Simulation summary

Na6NiO4 (Cc) by r2SCAN+U => Ni 3d PDOS per atom integrated over occupied states 8.2, Ni 3d-band center vs. VBM (occupied states) -3.37 eV, O 2p PDOS per atom integrated over occupied states 5.4, O 2p-band center vs. VBM (occupied states) -2.02 eV
Ni₄Rh (I4/mmm) by r2SCAN meta-GGA => Ni 3d PDOS per atom integrated over occupied states 8.8, Ni 3d-band center vs. EF (occupied states) -2.34 eV, Rh 4d PDOS per atom integrated over occupied states 8.3, Rh 4d-band center vs. EF (occupied states) -3.25 eV
bismuth orthoborate (Pna2₁) by r2SCAN meta-GGA => O 2p PDOS per atom integrated over occupied states 4.9, O 2p-band center vs. VBM (occupied states) -2.90 eV
C6H8ClNO2 (P21/c) by r2SCAN+rVV10 => N 2p PDOS per atom integrated over occupied states 3.5, N 2p-band center vs. VBM (occupied states) -6.42 eV, Cl 3p PDOS per atom integrated over occupied states 5.7, Cl 3p-band center vs. VBM (occupied states) -0.31 eV
eta-carbide W₃Mn₃C by r2SCAN meta-GGA => W 5d PDOS per atom integrated over occupied states 5.0, W 5d-band center vs. EF (occupied states) -3.05 eV, Mn 3d PDOS per atom integrated over occupied states 5.7, Mn 3d-band center vs. EF (occupied states) -2.70 eV, C 2p PDOS per atom integrated over occupied states 3.3, C 2p-band center vs. EF (occupied states) -5.66 eV
Y₂GaSn (Amm2) by r2SCAN meta-GGA => Y 4d PDOS per atom integrated over occupied states 2.0, Y 4d-band center vs. EF (occupied states) -1.71 eV, Ga 4s PDOS per atom integrated over occupied states 1.2, Ga 4s-band center vs. EF (occupied states) -6.19 eV, Ga 4p PDOS per atom integrated over occupied states 2.4, Ga 4p-band center vs. EF (occupied states) -2.04 eV
NaGd(NH2)4 (C2/c) by r2SCAN meta-GGA => H 1s PDOS per atom integrated over occupied states 0.4, H 1s-band center vs. VBM (occupied states) -5.66 eV
Sc₂AuSn (I4/mmm) by r2SCAN meta-GGA => Sn 5p PDOS per atom integrated over occupied states 3.3, Sn 5p-band center vs. EF (occupied states) -2.89 eV
C₂H₄N₄O₃S (P2₁/c) by r2SCAN+rVV10 => C 2p PDOS per atom integrated over occupied states 2.4, C 2p-band center vs. VBM (occupied states) -5.79 eV, H 1s PDOS per atom integrated over occupied states 0.5, H 1s-band center vs. VBM (occupied states) -7.99 eV, O 2p PDOS per atom integrated over occupied states 4.5, O 2p-band center vs. VBM (occupied states) -3.23 eV
NdMn₂ (Ama2) by r2SCAN meta-GGA => Nd 5d PDOS per atom integrated over occupied states 2.7, Nd 5d-band center vs. EF (occupied states) -1.55 eV, Mn 3d PDOS per atom integrated over occupied states 5.5, Mn 3d-band center vs. EF (occupied states) -3.31 eV
Co₃Ga₂Al₂ (R-3m) by r2SCAN meta-GGA => Co 3d PDOS per atom integrated over occupied states 8.0, Co 3d-band center vs. EF (occupied states) -1.90 eV, Ga 4s PDOS per atom integrated over occupied states 1.1, Ga 4s-band center vs. EF (occupied states) -7.10 eV, Ga 4p PDOS per atom integrated over occupied states 2.3, Ga 4p-band center vs. EF (occupied states) -3.85 eV
HfTaCo2Ir2Zn2 (P-4m2) by r2SCAN meta-GGA => Hf 5d PDOS per atom integrated over occupied states 3.3, Hf 5d-band center vs. EF (occupied states) -2.93 eV, Ta 5d PDOS per atom integrated over occupied states 4.1, Ta 5d-band center vs. EF (occupied states) -3.21 eV, Co 3d PDOS per atom integrated over occupied states 7.9, Co 3d-band center vs. EF (occupied states) -1.97 eV
Ba₂Ni(PO₄)₂ (P2₁/c) by r2SCAN+U => O 2p PDOS per atom integrated over occupied states 5.2, O 2p-band center vs. VBM (occupied states) -2.59 eV
Sc₄Ni₃Ga₁₆ (P4/mmm) by r2SCAN meta-GGA => Sc 3d PDOS per atom integrated over occupied states 2.0, Sc 3d-band center vs. EF (occupied states) -2.56 eV, Ni 3d PDOS per atom integrated over occupied states 8.9, Ni 3d-band center vs. EF (occupied states) -2.80 eV, Ga 4s PDOS per atom integrated over occupied states 1.1, Ga 4s-band center vs. EF (occupied states) -7.08 eV
Sc2Pd2Ag (P4/mbm) by r2SCAN meta-GGA => Sc 3d PDOS per atom integrated over occupied states 1.7, Sc 3d-band center vs. EF (occupied states) -2.42 eV, Pd 4d PDOS per atom integrated over occupied states 9.3, Pd 4d-band center vs. EF (occupied states) -3.67 eV, Ag 4d PDOS per atom integrated over occupied states 9.8, Ag 4d-band center vs. EF (occupied states) -4.88 eV
YbPdH3 (Pm-3m) by r2SCAN meta-GGA => H 1s PDOS per atom integrated over occupied states 1.1, H 1s-band center vs. EF (occupied states) -6.68 eV
Nd₃Pd₆Sb₅ (Pmmn) by r2SCAN meta-GGA => Nd 5d PDOS per atom integrated over occupied states 2.2, Nd 5d-band center vs. EF (occupied states) -2.47 eV, Pd 4d PDOS per atom integrated over occupied states 9.4, Pd 4d-band center vs. EF (occupied states) -3.23 eV, Sb 5s PDOS per atom integrated over occupied states 1.5, Sb 5s-band center vs. EF (occupied states) -9.98 eV
Sb₃TeSe₆ (P2₁/m) by r2SCAN+rVV10 => Se 4p PDOS per atom integrated over occupied states 4.4, Se 4p-band center vs. EF (occupied states) -3.44 eV
Zr2NbFe5B2 (P4/mbm) by r2SCAN meta-GGA => B 2p PDOS per atom integrated over occupied states 2.7, B 2p-band center vs. EF (occupied states) -3.72 eV
CaIr₂Al₂ (P4/nmm) by r2SCAN meta-GGA => Ir 5d PDOS per atom integrated over occupied states 8.4, Ir 5d-band center vs. EF (occupied states) -2.58 eV, Al 3p PDOS per atom integrated over occupied states 2.1, Al 3p-band center vs. EF (occupied states) -3.44 eV
Sb2F7 (P21/m) by r2SCAN+rVV10 => Sb 5s PDOS per atom integrated over occupied states 1.4, Sb 5s-band center vs. VBM (occupied states) -5.17 eV, Sb 5p PDOS per atom integrated over occupied states 1.0, Sb 5p-band center vs. VBM (occupied states) -4.05 eV, F 2p PDOS per atom integrated over occupied states 5.6, F 2p-band center vs. VBM (occupied states) -3.26 eV
Sc6CuIn5 (Cmmm) by r2SCAN meta-GGA => Sc 3d PDOS per atom integrated over occupied states 1.9, Sc 3d-band center vs. EF (occupied states) -1.42 eV, Cu 3d PDOS per atom integrated over occupied states 9.7, Cu 3d-band center vs. EF (occupied states) -2.80 eV, In 5s PDOS per atom integrated over occupied states 1.2, In 5s-band center vs. EF (occupied states) -5.91 eV
Li₃Mn₃RhS₈ (R-3m) by r2SCAN meta-GGA => Mn 3d PDOS per atom integrated over occupied states 5.2, Mn 3d-band center vs. EF (occupied states) -3.60 eV, Rh 4d PDOS per atom integrated over occupied states 7.8, Rh 4d-band center vs. EF (occupied states) -2.74 eV, S 3p PDOS per atom integrated over occupied states 4.8, S 3p-band center vs. EF (occupied states) -3.41 eV
BaCaVO(PO₄)₂ (P2₁/c) by r2SCAN+U => Ba 5p PDOS per atom integrated over occupied states 6.0, Ba 5p-band center vs. VBM (occupied states) -11.39 eV, V 3d PDOS per atom integrated over occupied states 3.0, V 3d-band center vs. VBM (occupied states) -3.29 eV, P 3p PDOS per atom integrated over occupied states 1.0, P 3p-band center vs. VBM (occupied states) -6.04 eV